According to MACE-MPA-0 (machine-learned potential), BaSrZn2Sn2 [P-3m1] (-0.8% biaxial strain in the (0001) plane) has an energy relative to the unstrained cell of 0.861 meV/atom and a mean in-plane stress, positive in tension of -0.574 GPa.

According to GGA-PBEsol, S6 Se1 Sn7 [R-3, rhombohedral] (ε_biax = +2.25% in the (11-20) plane) has an energy relative to the unstrained cell of 7.008 meV/atom and a mean in-plane stress, positive in tension of 2.068 GPa.